{"compound": "InPt4La", "space_group": "Cmmm, No. 65", "method": "PET-OMat-S (machine-learned potential)", "isotropic shear modulus μ (Hill approximation) [GPa]": 47.71, "Hill Young's modulus E_H [GPa]": 128.7, "Voigt-Reuss-Hill Poisson ratio ν_VRH": 0.349, "polycrystalline longitudinal elastic wave velocity v_l [km s⁻¹]": 3.789, "v_t (polycrystal) [km s⁻¹]": 1.825, "Debye temperature derived from elastic moduli [K]": 225.1}
{"compound": "Hf2GaRbO6", "space_group": "P4/mmm, No. 123", "method": "DFT (PBEsol)", "c33 [GPa]": 392.6, "c44 [GPa]": 49.74, "Voigt-Reuss-Hill Poisson ratio ν_VRH": 0.274, "polycrystalline longitudinal elastic wave velocity v_l [km s⁻¹]": 6.129, "v_t (polycrystal) [km s⁻¹]": 3.418, "Debye temperature derived from elastic moduli [K]": 466.3}